Q: What does PBEsol give for the (100) surface of YPtAg2 (space group I4/mmm) (6.0 Å film)?
A: The workfunction is 4.11 eV.

Q: What does r²SCAN give for a neutral K vacancy (8-fold site) in K3CrO8 (space group I-42m) (24-atom cell, from the pure elements)?
A: The ΔEf is 3.92 eV.

Task: estimate the HSE06 result for SrAu3Ga (space group P4/nmm).
Answer: DOS near EF (about ±0.4 eV) 0.277 states/eV per atom

Task: estimate the SevenNet-l3i5 (machine-learned potential) result for CrNi5(10-10) surface (space group P-62m) (3.7 Å thick layer).
Answer: surface formation energy 2.48 J/m2

Q: What does r²SCAN give for an In-on-Mg substitution (In(Mg)) (14-fold site) in Mg2Au4AgZn (space group P4/mmm) (1 out of 8)?
A: The substitutional energy is 0.77 eV.

Task: estimate the HSEsol result for Mg3In2Ga(010) surface (space group Cmmm) (13.6 Å thick layer).
Answer: calculated VBM–CBM gap 0.00 eV

Task: estimate the MGGAC result for substitutional Be (Be(Ge)) in hexagonal-diamond Ge (space group P63/mmc) (25% Be doping).
Answer: reflectance (589 nm) 63.95 %, refractive index at 589 nm 0.748, optical extinction coefficient at a wavelength of 589 nm 2.291, refractive index at 193 nm 1.474 and optical extinction coefficient at a wavelength of 193 nm 2.414

Q: What does PBEsol give for a Hf-on-Ta substitution (Hf(Ta)) in Ti2TaSi6 (space group C222) (1 out of 4)?
A: The substitutional energy is 0.31 eV.